Calculated properties

- bare Cu(111), band of the antisymmetric C-H stretch of CH3 bonded to N (2 modes per cell) at the reacting site after the step SiMe3(NMe2) → SiMe3* + NMe2*, 0.9 nm² cell: r2SCAN+rVV10 (remark: not checked against measurements; the product may have lower forms) infrared intensity (per cell, field normal to the surface) 3.3 km/mol
- RuO<sub>4</sub>/Ge(100)-(2×1)-Cl (one Cl bonded to each dimer atom), associative (non-dissociative) adsorption at 0.78 nm⁻²: RPBE-D3//r2SCAN+rVV10 (remark: not checked against measurements; at best metastable, as a reacted form is lower in r2SCAN+rVV10; a bond of the surface opens) adsorption energy (negative if bound) -0.30 eV
- amorphous Si3N4 with 4.3 NH2 and 4.3 NH per nm², etch step (*N)3SiF + HF(g) + HF(g) → (*N)2SiF2 + *NH + HF(g) (HF breaking the Si-N back bond, with a second HF as the proton's relay), at the Si that starts bonded to F at 1.60, N at 1.73, N at 1.76 and N at 1.78 Å, whose 1.78 Å bond breaks, 1.16 nm² cell: RPBE//r2SCAN+rVV10 (remark: not checked against measurements; its edge-sharing tetrahedra may be unusually reactive; one patch of a glass that a learned potential made; one site of one small amorphous model; the surface is metastable, as it has a lower form) reaction energy (from the separated reactants to the separated products) -1.57 eV, reaction energy (from the separated reactants to the adsorbed products, before desorption) -1.72 eV, desorption energy of the gaseous product 0.15 eV
- RuSi (space group #221), uniaxial tension along [100] superimposed on a constant hydrostatic pressure of 8 GPa, other stress components relaxed, stress and strain relative to the hydrostatic state: GGA-PBEsol true tensile stress (at 1% tensile strain) 4.90 GPa, true tensile stress (at 2.5% tensile strain) 11.7 GPa, true tensile stress (at 5% tensile strain) 21.7 GPa, true tensile stress (at 7.5% tensile strain) 28.0 GPa, true tensile stress (at 8.8% tensile strain) 29.6 GPa
- monoclinic HfO<sub>2</sub>, oxygen vacancy next to a substitutional titanium impurity at the hafnium site, O site surrounded by 3 Hf atoms averaging 2.08 Å away, m<sub>tot</sub>(q = +2) = 0 μB, m<sub>tot</sub>(q = +1) = 1 μB: r²SCAN (remark: such barriers missed their lab check, and real ones can be far lower) Marcus capture barrier (electron capture at charge +2) 0.35 eV
- a-InGaZnO<sub>4</sub> (cooling rate 3 K/ps), Zn atom (bonded to 5 O at 1.96 to 2.23 Å), sample 6, generated by quenching, no defect introduced: r2SCAN with semicore states (remark: such values missed their lab check; a learned potential made the glass) quadrupole coupling C_Q of ⁶⁷Zn -15.7 MHz
- bare (111) face of Cu<sub>2</sub>O, C atom (in CH3; bonded to 3 H, and to Cu of the surface) of reacted Hf(MeCp)2Me(OMe) (split into C13H17HfO (on O) and CH3 (on Cu)), surface coverage 0.81 nm⁻²: HSE06 ΔSCF on r2SCAN+rVV10 geometries (remark: its lab check passed, but had no case like this; another termination may be more stable; the surface is metastable, as it has a lower form; includes a rearrangement of the slab; other products may be lower) core-level C 1s binding energy (from the vacuum level of the adsorbate-free surface, calibrated to one measured line) 287.89 eV
- surface reaction Nb(CH<sub>3</sub>)<sub>3</sub>Cl<sub>2</sub>* → Nb(CH<sub>2</sub>)(CH<sub>3</sub>)<sub>2</sub>Cl<sub>2</sub>* + H* on silicon-terminated NbSi<sub>2</sub>(10-12) precovered with 6.5 CH<sub>3</sub>/nm², lateral cell area: 1.53 nm²: optB88-vdW//rev-vdW-DF2 (remark: the same calculation in rev-vdW-DF2 missed its lab check on clean surfaces' barriers; the surface itself rearranges; the barrier may be far too high, as the path may not begin at the reactant's lowest pose; the saddle has no imaginary mode on a rigid slab; the layer rearranges into a higher form than its reference, and a lower one may exist; may include a further rebuilding of the surface) activation barrier from the adsorbed reactant 1.19 eV
- Zr-O bond breaking by HF(aq) in ZrO<sub>2</sub> modeled as a ZrF<sub>3</sub>-OZr(OH)<sub>3</sub> cluster, 3 additional explicit H₂O, etchant at 1 mol L⁻¹, path starting with binding of the new group at the metal center: ωB97M-V/C-PCM//B3LYP-D4 (remark: this method missed its lab check; includes the metal's uptake of water; the metal may hold too few waters; forms with a further bridge, which can be much lower, were left out) Gibbs energy of the product complex relative to the separated reactants (25 °C) -150.3 kJ/mol
- Si(110), with one H on each top Si atom, etch step (*Si)(*SiH)2SiH + I(g) → (*Si)(*SiH)2Si• + HI(g) (I• taking H), 1.25 nm² cell: r2SCAN+rVV10 (remark: without the halogen atom's spin-orbit coupling) zero-point correction to the adsorption energy before reaction -0.05 eV, zero-point correction to the reaction energy (from the separated reactants to the separated products) -0.07 eV
- first intermediate in the aqueous cleavage of the In-O bond of In(OH)2(H2O)-OSi(OH)3 (a cluster model of a silicate of In) by HF with H3O⁺, 3 further explicit waters, etchant at 1 mol/L, its parts already together, a path on which the metal first binds the new group; at this point: with the bond whole and a new group other than water on the metal: B3LYP-D4/C-PCM In-O distance (bond to the leaving group) 2.132 Å, In-F distance (new bond) 2.048 Å, angle between the new bond and the bond to the leaving group 177 degrees
- alpha-quartz SiO<sub>2</sub>, substitutional rhenium impurity at the silicon site, charge +1, spin 1, about C2 symmetry, nucleus: Si with 4 O at 1.59 to 1.66 Å, 3.24 Å from the atom with the most spin, mean of 2 alike: HSE06 (remark: the isotropic part lacks core polarization) principal ²⁹Si hyperfine value (smallest in size) -6.70 MHz, principal ²⁹Si hyperfine value (middle in size) -7.08 MHz, principal ²⁹Si hyperfine value (largest in size) -9.97 MHz
- transition state 2 in the aqueous-phase scission of the Si-N bond of Si(CH<sub>3</sub>)<sub>3</sub>-NHSiH<sub>3</sub>, a cluster model of SiCN, by the OH⁻ anion accompanied by N(CH<sub>3</sub>)<sub>4</sub>⁺, 3 further explicit waters, etchant at 1 mol/L, its parts already together, associative path; at this point: Si-N breaks and H transfer: ωB97M-V/SMD//B3LYP-D4 Si-N Wiberg bond order (bond to the leaving group) 0.36, intrinsic atomic orbital charge on the central Si 1.48 e, intrinsic atomic orbital charge on the leaving N -1.07 e
- reaction Pt(CH3)(Cp)* → Pt(Cp)* + CH3* on Pt(111): r2SCAN+rVV10//rev-vdW-DF2 (remark: this method puts whole depositions too far uphill; an adsorbate's ring lies on the surface, and has nearly left its metal) reaction energy (each species adsorbed separately) 0.13 eV
- Co (space group #225), N atom adsorption on the (111) surface, unreconstructed stepped (332) surface, 11.3 Å wide terraces, close-packed B steps with triangular microfacets, N adsorbed in hcp hollows at the step every 7.3 Å, each bound to 1 edge Co and 2 terrace Co: GGA-PBEsol (remark: not checked against measurements; on a coarse k-mesh; may be a saddle) energy above its best site at the step 0.22 eV
- c-In<sub>2</sub>O<sub>3</sub>, substitutional gallium impurity at the indium site, In(S<sub>6</sub>) site, q = +2: HSE06 (partly with r2SCAN force constants) + T-matrix (remark: not checked against measurements; the defect's scattering is probably a little low; a charged defect's resonance can depend on the cell's size; rough, as an atom is too loosely held to be harmonic) lowest resonant phonon-scattering frequency (sharp or broad, from the scattering phase shifts) 2.4 THz
- TaN (space group #189), interstitial bromine diffusion, Br on the N site with that atom kicked out in the ground state, along the fastest diffusion direction, [001], HBr and H<sub>2</sub> at 1 bar each, assuming a dilute solution and no compound formation: r2SCAN + harmonic transition-state theory (remark: not checked against measurements; the small cell strains the interstitial, raising its energy; the small cell strains the saddle, raising its energy; one saddle of the network is mostly a move of host atoms, with an assumed prefactor; a lower path may have been missed) log10 of the permeability in atoms/(m s) (100 °C) -163.5, log10 of the permeability in atoms/(m s) (400 °C) -83.0, log10 of the permeability in atoms/(m s) (800 °C) -45.7
- SiH<sub>2</sub>Cl<sub>2</sub> on bare tetragonal rutile GeO<sub>2</sub>(110), coverage 0.93 per nm², reacted: split into SiHCl2 (on O) and H (on O), 1 Si-H bond opened: RPBE-D3//r2SCAN+rVV10 (remark: not checked against measurements; electrons probably enter the slab's conduction band, so it's sensitive to the cell and method; depends on the slab's thickness; other products may be lower) reactive adsorption energy from the gas (negative if exothermic) -1.38 eV
- Ru diffusion along the Σ3 (111)[1-10] symmetric tilt grain boundary in fcc Ir: r²SCAN (remark: this method missed its lab check) activation energy including any defect formation (along [1-10]) 3.73 eV, activation energy including any defect formation (along [11-2]) 3.73 eV
- gas-phase dissociation ZrCpBr2 → ZrBr2 + Cp: CCSD(T)//ωB97X-D3(BJ) (remark: not checked against measurements) bond dissociation energy at 0 K 4.94 eV
- amorphous gallium zinc oxide with an atomic Ga:Zn ratio of 2:1, O atom (neighbours Ga at 1.84 Å (which has 4 O), Ga at 1.88 Å (4 O), Ga at 1.92 Å (5 O); 1.85 Å from the defect) at an O vacancy (charge +2; the missing O was bonded to 2 Ga and 1 Zn; nearest metals Ga at 1.9 Å, Ga at 2.2 Å, Zn at 2.5 Å, Ga at 3.4 Å and Ga at 3.5 Å): HSE06 ΔSCF on r2SCAN geometries (remark: not checked against measurements; a learned potential made the glass; without the cell's charged background, about 0.2 eV higher per unit of positive charge) core-level O 1s binding-energy shift (relative to its element's mean in the defect-free film) 1.31 eV
- amorphous indium gallium oxide with an atomic In:Ga ratio of 1:2, O atom (bonded to 1 In and 2 Ga; 2.57 Å from the defect) at interstitial H (charge -1; as H on metal; nearest metals In at 1.8 Å, In at 2.0 Å, Ga at 2.7 Å, Ga at 2.9 Å and Ga at 3.0 Å): r²SCAN (remark: not checked against measurements; a learned potential made the glass; usually not the lowest form at this charge; without the cell's charged background, about 0.2 eV higher per unit of positive charge; with the core hole its sign may differ) initial-state O 1s binding-energy shift (relative to its element's mean in the defect-free film) -0.23 eV, initial-state O 1s binding-energy shift (relative to the same atom without the defect) -0.01 eV
- initially unpassivated AlN(10-10) with chlorine adsorbed to an areal density of 2.2 atoms/nm², reaction HCl(g) → Cl(surface) + 1/2 H2(g), A = 0.93 nm² per surface cell: r2SCAN+rVV10 (remark: not checked against measurements) mean reaction energy (from zero up to this coverage) -1.14 eV
- gas-phase ligand exchange Sn(N(CH<sub>3</sub>)<sub>2</sub>)4 + SiH<sub>2</sub>Cl<sub>2</sub> → Sn(N(CH<sub>3</sub>)<sub>2</sub>)3Cl + SiH<sub>2</sub>ClN(CH<sub>3</sub>)<sub>2</sub>: ωB97M-V//ωB97X-D3(BJ) (remark: not checked against measurements; part of the path wasn't followed, so the barrier may be higher; a lower saddle may exist) activation enthalpy at 298 K (from separated reactants, singlet path) -10.0 kJ/mol